O vacancy near the interface of SiO2 on the polar faces of 4H-SiC, in a-SiO2 0.7 Å from interface 2, the C-face 4H-SiC(000-1)/a-SiO2 interface
functional: TASK
remark: one site in one model; one charge is only metastable; the same calculation in HSE06 missed its lab check
transition level above valence band of 4H-SiC (+1/0): -0.74 eV
transition level above valence band of 4H-SiC (0/-1): 3.55 eV